Computed values

[harmonic transition-state theory on r2SCAN+rVV10//rev-vdW-DF2] RuH2(PF3)3* → RuH(PF3)3* + H* on Ru(0001) (remark: the same calculation in rev-vdW-DF2 missed its lab check on barriers): log10 of the rate constant of the forward reaction in s⁻¹ at 200 °C = 11.5, log10 of the rate constant of the forward reaction in s⁻¹ at 300 °C = 11.8, log10 of the rate constant of the forward reaction in s⁻¹ at 400 °C = 12.0, log10 of the backward rate constant in site⁻¹ s⁻¹ at 300 °C and unit coverages = 9.9
[harmonic transition-state theory on RPBE//rev-vdW-DF2] NH3* → NH2* + H* on Ir(111) precovered with 7.8 NH/nm², lateral cell area: 1.03 nm² (remark: the reactant is unbound in this method, so this means little): log10 of the rate constant of the forward reaction in s⁻¹ at 200 °C = 1.0, log10 of the rate constant of the forward reaction in s⁻¹ at 300 °C = 3.0, log10 of the rate constant of the forward reaction in s⁻¹ at 400 °C = 4.4